clean Rh(111) surface, band of the bend of CH bonded to two C and Ru (mixed with the C-C stretch of CH bonded to two C and Ru; the 4th highest in wavenumber of 6 such; 2 modes per cell) at the reacting site after the step RuCp2 → Ru(C5H5)* + C5H5*, computational cell 1.0 nm² in area by DFT-PBEsol (remark: such values missed their lab check in r2SCAN+rVV10; the product may have lower forms) → harmonic band position averaged over modes with intensities as weights 987 cm-1
gaseous MoH(CO)2, name: dicarbonylhydridomolybdenum by G0W0@ωB97X-D3(BJ)//ωB97X-D3(BJ) (remark: not checked against measurements) → E_B of occupied level 1 (numbered from the HOMO, degenerate levels grouped) 7.6 eV, E_B of occupied level 2 (numbered from the HOMO, degenerate levels grouped) 8.1 eV, E_B of occupied level 3 (numbered from the HOMO, degenerate levels grouped) 8.4 eV, E_B of occupied level 4 (numbered from the HOMO, degenerate levels grouped) 10.6 eV, E_B of occupied level 5 (numbered from the HOMO, degenerate levels grouped) 13.9 eV, E_B of occupied level 6 (numbered from the HOMO, degenerate levels grouped) 14.7 eV
wurtzite gallium(III) nitride, V_Ga-S_N, charge -2, Cs symmetry, local vibrational mode: the highest of 4, mainly a stretch of Ga-S, in a phonon gap by RPBE at r2SCAN's lattice (remark: its lab check passed, but had no case like this) → harmonic wavenumber ν̃ 397 cm-1
diamond-cubic Ge (Fd-3m), Bi on Ge's site next to Bi on Ge's site, at the measured lattice, charge 0 by DFT-r2SCAN → mean Bader charge per atom for 3 Ge atoms lying 2.9 Å from the defect center -0.07 e, mean Bader charge per atom for 3 Ge atoms lying 3.9 Å from the defect center -0.05 e, mean Bader charge per atom for 3 Ge atoms lying 4.4 Å from the defect center 0.00 e, mean Bader charge per atom for 2 Ge atoms lying 4.6 Å from the defect center 0.00 e, mean Bader charge per atom for 2 Ge atoms lying 4.8 Å from the defect center 0.00 e, mean Bader charge per atom for 3 Ge atoms lying 4.9 Å from the defect center 0.00 e
polar orthorhombic (Pca21) ZrO2 with Ca on 6.25% of the cation sites and compensating vacancies on 3.12% of the O sites, (001) film at +2% biaxial strain, one quasi-random Zr30Ca2O62 cell by DFT-r2SCAN (remark: not checked against measurements; the polar phase is strongly distorted) → a-axis lattice constant 5.344 Å, cell parameter b 5.203 Å, c-axis lattice parameter 5.089 Å
short-circuited Pt(001)/KNbO3(001)/Pt(001) capacitor with a tetragonal P4mm film, film 16 cation planes thick, NbO2/KO terminations (bottom/top), fcc Pt strained to the film, abrupt interfaces and a single domain, P pointing up, reached by spontaneous polarization reversal from down, plane 1 next to the bottom interface by r2SCAN+rVV10 (remark: not checked against measurements) → average cation charge from Bader analysis in cation layer 7 2.84 e, average cation charge from Bader analysis in cation layer 8 0.83 e, average cation charge from Bader analysis in cation layer 9 2.85 e, average cation charge from Bader analysis in cation layer 10 0.83 e, average cation charge from Bader analysis in cation layer 11 2.84 e, average cation charge from Bader analysis in cation layer 12 0.83 e
bare θ-TaN(0001), ending in Ta, surface Ta atom (bonded to H and 3 N; level with the adsorbate-free surface's top heavy atom) beside reacted EtOH (split into C2H5O (on Ta) and H (on Ta)), 1.12 nm⁻² coverage by RPBE ΔSCF on r2SCAN+rVV10 geometries (remark: its lab check passed, but had no case like this; the surface is metastable, as it has a lower form; its calibration, in a metal, may not carry over; other products may be lower) → Ta 4f7/2 core-level binding energy (CLBE, Fermi-level reference, aligned to one measured peak) 22.55 eV
clean (001) face of TiSi2 in the C54 structure, C atom (bonded to 3 H and C, and to Ti of the surface; one of 2 alike) of intact adsorbed Ti(OiPr)4, 0.64 nm⁻² coverage by r2SCAN ΔSCF on r2SCAN+rVV10 geometries (remark: not checked against measurements; the thin slab distorts; the surface is metastable, as it has a lower form) → core-level C 1s binding-energy shift (relative to C bonded to 3 H and C in gaseous Ti(OiPr)4, after adding the adsorbate-free surface's work function) -1.32 eV, initial-state part of the C 1s shift (relative to C bonded to 3 H and C in gaseous Ti(OiPr)4, after adding the adsorbate-free surface's work function) 1.00 eV, final-state (screening) part of the C 1s shift (relative to C bonded to 3 H and C in gaseous Ti(OiPr)4, after adding the adsorbate-free surface's work function) -2.32 eV
bixbyite yttrium(III) oxide, N_O-Ca_Y, charge +2, spin 1, on the Y site with 6 O at a mean 2.28 Å, about C1 symmetry, nucleus: Y with 5 O at 2.13 to 2.28 Å and 1 N at 2.67 Å, 2.67 Å from the atom with the most spin by PBEsol on HSE06 geometries (remark: the isotropic part lacks core polarization) → ⁸⁹Y Fermi contact coupling a_iso -3.03 MHz, A_dip(⁸⁹Y) (A∥ = A_iso + 2A_dip) -1.25 MHz
amorphous In-Zn oxide (In:Zn = 1:5), In atom (bonded to 6 O; 3.47 Å from the defect) at an O vacancy (charge +2; the missing O was bonded to 4 Zn; nearest metals Zn at 2.0 Å, Zn at 2.1 Å, Zn at 2.3 Å, Zn at 2.5 Å and Zn at 3.3 Å) by DFT-r2SCAN (remark: not checked against measurements; a learned potential made the glass; includes a lasting rearrangement of the glass; without the cell's charged background, about 0.2 eV higher per unit of positive charge; with the core hole its sign may differ) → initial-state ΔBE(In 1s) vs. the In mean in the defect-free film -0.37 eV, ΔE_B(In 1s, initial state) with respect to the same site in the defect-free cell 0.16 eV
pristine am-Al2O3 surface, surface Al atom (bonded to 3 O, and to C of the adsorbate; level with the adsorbate-free surface's top heavy atom) beside reacted SiMe3(NMe2) (split into C4H12NSi (on Al and O) and CH3 (on Al)), 0.90 nm⁻² coverage by r2SCAN on r2SCAN+rVV10 geometries (remark: one small patch, and a learned potential made the glass; other products may be lower) → atoms-in-molecules (AIM) charge on Al in the ground state 2.43 e, Bader charge on Al in the core-hole state, including the charge of the hole 2.78 e
SiFN(CH3)2* dissociating to N(CH3)2* + SiF* on Mo/Si-terminated tetragonal MoSi2 (110) by r2SCAN+rVV10//rev-vdW-DF2 (remark: not checked against measurements) → Δ_rE for separately adsorbed species 0.56 eV
NH3-for-S substitution in a suspended 2H-WS2 monolayer by r2SCAN+rVV10 (remark: the same atoms are lower as another defect; a lower bound, as the guest's own compounds aren't counted; not checked against measurements) → zero-charge formation energy under tungsten-rich conditions, with nitrogen from N2 gas and hydrogen from H2 gas 0.77 eV, zero-charge formation energy under sulfur-rich conditions, with nitrogen from N2 gas and hydrogen from H2 gas 2.05 eV
aqueous cleavage of the Si-O bond of Si-OH at a corner of the cube Si8O12, whose other corners bear H (a cluster model of SiO2) by water (helped by H3PO4), 3 added explicit waters, c(etchant) = 1 mol/L, along the associative path by ωB97M-V/SMD//B3LYP-D4 (remark: this method missed its lab check) → G_rel of the reactant complex (RC) at 25 °C, with the infinitely separated reactants set to zero 13.6 kJ/mol, free energy of TS1 with respect to the isolated reactants at 25 °C (Si–O formation with 2 H transfers) 85.8 kJ/mol, ΔG of TS2 vs. separated reactants (Si–O cleavage, 25 °C) 68.0 kJ/mol, ΔG_PC relative to isolated reactants (T = 25 °C) 18.9 kJ/mol
monoclinic ZrO2 (P21/c), La on Zr's site next to Nb on Zr's site, charge +1, spin 1/2, about C1 symmetry, nucleus: La with 7 O at 2.31 to 2.43 Å, part of the defect, 4.39 Å from the atom with the most spin by DFT-HSE06 (remark: a lower, rearranged state exists) → atomic spin population (Voronoi partitioning) 0.022 electrons, s-orbital spin population in the atom's PAW sphere 0.003 electrons, p-orbital spin population in the atom's PAW sphere 0.014 electrons, d-orbital spin population in the atom's PAW sphere 0.003 electrons, f-projected spin magnetization within the atom's PAW sphere 0.003 electrons
adsorbed Al(CH2CHCH2)(C2H5)2 on Al-terminated Ni2Al3(10-11) by rev-vdW-DF2 (remark: this method missed its lab check) → adsorbate binding energy (negative = attractive) -2.33 eV, E_f [reference phases: Al(s), CH4(g), H2(g)] 3.83 eV
H diffusion away from the bulk at the Al-terminated NiAl(100) surface, H coverage 1.5 nm⁻², lowest-energy subsurface site (depth ≤ 2.15 Å) → lowest-energy adsorption site, no tunneling correction by BEEF-vdW + harmonic transition-state theory on rescaled rev-vdW-DF2 geometries and vibrations (remark: not checked against measurements) → rate constant at 200 °C expressed as log₁₀(k/s⁻¹) 12.2, rate constant at 300 °C expressed as log₁₀(k/s⁻¹) 12.4, rate constant at 400 °C expressed as log₁₀(k/s⁻¹) 12.5
reaction Ir(EtCp)(cod)* → Ir(cyclo[C(CHCH3)CHCHCHCH])(cod)* + H* on Ir(211) precovered with 1.1 (EtCp) per nm², 1.82 nm² cell, cod: 1,5-cyclooctadiene by optB88-vdW//rev-vdW-DF2 (remark: the same calculation in rev-vdW-DF2 missed its lab check on clean surfaces' barriers; the layer rearranges into a higher form than its reference, and a lower one may exist; the search may have missed a lower arrangement of the layer; any barrier to entering the layer is left out) → E_TS relative to the gas-phase reactant -2.73 eV
monoclinic HfO2 (P21/c), W on Hf's site next to interstitial H, charge -1, spin 1, about C1 symmetry, nucleus: O with 3 Hf at 2.07 to 2.16 Å and 1 W at 2.67 Å, 2.67 Å from the atom with the most spin by r2SCAN on HSE06 geometries (remark: in a test radical the isotropic part was over 25% off the all-electron value) → isotropic hyperfine interaction with the oxygen-17 nucleus -22.0 MHz, axial component of the ¹⁷O hyperfine tensor, (A∥ − A_iso)/2 -3.21 MHz
Ga-Zn-O in the amorphous phase (Ga:Zn at. ratio 2:1), O atom (bonded to 2 Ga and 1 Zn at 1.82 to 1.98 Å) (the higher in coupling of 2 such), sample 8, generated by quenching, no defect introduced by r2SCAN with semicore states (remark: such values missed their lab check; a learned potential made the glass) → ¹⁷O QCC (C_Q) 6.00 MHz
bcc W Σ5 (210)[001] symmetrical tilt grain boundary with Ta impurity, area per solute atom of 0.90 nm² by DFT-r2SCAN (remark: only its sign was checked against measurements) → ΔW_sep per solute atom (Rice-Wang), as-cleaved solute site, negative for embrittlement 0.08 eV, ΔW_sep per unit area, no solute redistribution after cleavage 0.01 J/m2
a Si dangling bond (backed by three Si) with B in place of the Si near the interface of nitrided SiO2 on Si(001), 1.4 Å into the Si from interface 1 by DFT-HSE06 (remark: one site in one model; shallow levels aren't counted) → energetically favored charge state with E_F at the VBM of silicon 0.00 e, equilibrium defect charge for the Fermi level at E_C of Si -1 e
silicon-I, F_i-Pt_Si, spin magnetic moments of 0 and 1 μB in charge states +1 and 0, respectively, metastable in charge state 0 by DD-r2SCAN (remark: it has rearranged away from the named sites; such barriers missed their lab check, and real ones can be far lower) → Marcus barrier height for electron trapping at the defect with charge +1 0.21 eV, hole capture barrier from Marcus theory (initial charge state 0) 1.77 eV
aqueous [Hf(C6H5O)(OH)3(H2O)2], distorted octahedral, singlet, ligand bound by 1 phenolic O; ligand, in any protonation state: phenolate by B3LYP-D4/C-PCM with no outer waters → max. harmonic vib. freq. 3854 cm-1
Ag(111) clean surface, reaction N2H4 → NHNH2* + H* (dissociative adsorption), slab model with a 1.15 nm² lateral cell by r2SCAN+rVV10 → transition-state interatomic distance of the H–N bond broken in the reaction 1.80 Å, lower bound on the size of the imaginary frequency along the reaction coordinate at the TS 1073 cm-1
O vacancy near the interface of monoclinic HfO2(001) on amorphous SiO2, 0.8 Å into monoclinic HfO2 from interface 2, site bonded to 2 Hf by DFT-r2SCAN (remark: one site in one model; a lower state of another sort isn't counted; the same calculation in HSE06 missed its lab check) → E_t − E_V (+2/+1, m-HfO2) 2.85 eV
alpha-quartz silicon dioxide, Cu_i-Ge_Si, charge +2, spin 1/2, about C1 symmetry, nucleus: Si with 4 O at 1.57 to 1.69 Å, 2.75 Å from the atom with the most spin by PBEsol on HSE06 geometries → atomic spin population (Voronoi partitioning) -0.001 electrons
one Re atom on free-standing monolayer 1T-TiS2 with two S vacancies, one in each face and as close as they can be by RPBE on r2SCAN+rVV10 geometries (remark: the same calculation in r2SCAN+rVV10 missed its lab check; includes a lasting relaxation of the sheet; the empty opening is metastable) → penetration transition-state energy vs. free atom -3.42 eV, relative energy of the pass-through transition state (zero: adatom on pristine sheet) 0.89 eV
Ga-vacancy defect near the interface of a pseudomorphically strained Al0.5Ga0.5N epilayer on GaN(0001), 1.6 Å into Al0.5Ga0.5N off interface 1, where GaN presents its Ga face (0001) to Al0.5Ga0.5N, 4×N coordination by DFT-HSE06 (remark: one site in one model; this method missed its lab check) → trap energy E_T − E_V for the 0/-1 transition, with respect to the GaN valence band 1.36 eV, depth of the (0/-1) level below the GaN conduction band minimum 1.85 eV, trap energy E_T − E_V for the 0/-1 transition, with respect to the Al0.5Ga0.5N valence band 1.69 eV, depth of the (0/-1) level below the Al0.5Ga0.5N conduction band minimum 2.46 eV, trap energy E_T − E_V for the -1/-2 transition, with respect to the GaN valence band 1.74 eV, depth of the (-1/-2) level below the GaN conduction band minimum 1.47 eV
wet-etch cleavage of the Si-O bond of Si(CH2OH)(OH)2-OSiH3 by OH⁻ in water (cluster stand-in for a low-k film or silane monolayer), 3 added explicit waters, c(etchant) = 1 mol/L, along the associative path by ωB97M-V/SMD//B3LYP-D4 (remark: this method missed its lab check) → gas-phase electronic contribution to ΔG‡ at 25 °C 22.8 kJ/mol, implicit-solvent correction to the activation free energy at 25 °C 14.6 kJ/mol, zero-point energy contribution to the Gibbs free energy of activation at 25 °C 1.8 kJ/mol, thermal contribution to the activation enthalpy (excluding zero-point energy) at 25 °C -5.0 kJ/mol, entropy term (-TΔS) of the free energy barrier at 25 °C 13.4 kJ/mol
lone Re adatom on the H-terminated diamond(111) surface, one H per top-layer C atom by rev-vdW-DF2 (remark: the same calculation in r2SCAN+rVV10 missed its lab check on metal adatoms; the adatom is metastable, as it's lower once it enters or rearranges the surface; it has partly or wholly broken a bond of the surface) → energy of adsorption from the free atom (negative for stable adsorption) -0.586 eV
elementary step (CH3)3CNH2* → CH3C(CH2)(CH3)NH2* + H* on Cl-covered Ru(0001) with 5.9 preadsorbed Cl atoms per nm², slab area 1.02 × 10⁻¹⁴ cm² per cell by rev-vdW-DF2 → d_TS(C-H), breaking bond 1.62 Å, abs(ν_imag) at the TS, rigid slab 869 cm-1, net Bader charge on the adsorbate in the activated complex 0.03 e, ΔZPE‡ (forward) -0.16 eV